First-principles data

Y6ZnGe2S14 (space group P3) was studied in HSE06, where its calculated band gap equals 3.1 eV.